Computed values

[r2SCAN+rVV10//rev-vdW-DF2] Ru(dmbd)(CO)3* → Ru(CO)3* + dmbd* on Ru(0001) with 7.5 NH nm⁻² preadsorbed, 1.59 nm² cell, dmbd: 2,3-dimethylbutadiene (remark: the same calculation in rev-vdW-DF2 missed its lab check on clean surfaces' barriers; a ligand is bound by another atom than usual; the layer has a lower arrangement that the search missed; a lower path may have been missed; only an estimate, as no saddle converged): transition-state energy relative to the adsorbed reactant = 1.46 eV
[ωB97X-D3(BJ)] reactant complex of the gas-phase protolysis Ir(acac)(CO)2 + CH3CH(CH3)OH → Ir(CH3CH(CH3)O)(CO)2 + Hacac, singlet; Hacac: acetylacetone (enol), acac: acetylacetonate: Ir–O separation for the bond that undergoes scission in the reaction = 2.04 Å, Ir-O Mayer bond order (bond broken by the reaction) = 0.93, H–O separation for the bond that undergoes scission in the reaction = 0.97 Å, H-O Mayer bond order (bond broken by the reaction) = 0.96, Ir–O separation for the bond created by the reaction = 4.09 Å, Mayer bond order (MBO) of the Ir–O bond created during the reaction = 0.00
[r2SCAN on HSE06 geometries] AlN, silver at the aluminum position (Ag_Al), charge -1, spin 1/2, about C3v symmetry, nucleus: N with 3 Al at 1.81 to 1.84 Å and 1 Ag at 2.18 Å, 3.49 Å from the atom with the most spin, mean of 3 alike (remark: in a test radical the isotropic part was over 25% off the all-electron value): isotropic ¹⁴N hfcc = 4.39 MHz, ¹⁴N anisotropic hyperfine constant b (A∥ = a + 2b) = 3.70 MHz
[r2SCAN on HSE06 geometries] alpha-Al2O3 (space group #167), iridium at the aluminum position (Ir_Al), charge -3, spin 1/2, about C1 symmetry, nucleus: O with 3 Al at 1.80 to 1.87 Å and 1 Ir at 2.25 Å, 2.25 Å from the atom with the most spin (remark: this charge is never the stable one): atomic spin population (Voronoi partitioning) = 0.098 electrons
[rev-vdW-DF2] clean Si0.5Ge0.5(001) with the 2×1 reconstruction, band of the scissor of SiH2 bonded to C and Si (one mode per cell) at the reacting site after the step SiH3CH3(g) → SiH2CH3* + H* (at the two atoms of one dimer (bare Si and bare Si)), A_cell = 2.5 nm² (remark: the product may have lower forms): wave number (harmonic) = 901 cm^-1
[HSE06 ΔSCF on r2SCAN+rVV10 geometries] bare β-Si3N4 (10-10) surface, surface Si atom (bonded to 3 N, and to N of the adsorbate; 0.4 Å above the adsorbate-free surface's top heavy atom) beside reacted aniline (split into C6H6N (on Si) and H (on N)), 0.76 nm⁻² coverage (remark: its lab check passed, but had no case like this; other products may be lower): EB(Si 2p3/2) (adsorbate-free surface E_vac = 0, calibrated to one experimental line) = 107.75 eV, XPS chemical shift of Si 2p3/2 from the substrate component = 0.32 eV
[ωB97M-V/SMD//B3LYP-D4] first transition state encountered when HF and H3O⁺ jointly cleave the In-N bond of InF2(H2O)-NHIn(OH)2(H2O) (a cluster representing InN) in aqueous solution, 3 further explicit waters, etchant at 1 mol/L, its parts already together, a path on which the metal first binds the new group; at this point: In-F forms: Wiberg bond order (WBO) of the indium–nitrogen bond to the leaving group = 0.51, central In atomic charge (IAO) = 1.65 e, intrinsic atomic orbital (IAO) charge of the departing nitrogen = -0.99 e, Wiberg bond index of the forming In–F bond = 0.09
[rev-vdW-DF2] Hf(NH2)CpCl adsorbed on Hf/N-terminated HfN(100) (remark: this method missed its lab check): energy of formation from Hf(s), CH4(g), HCl(g), NH3(g) and H2(g) = 0.23 eV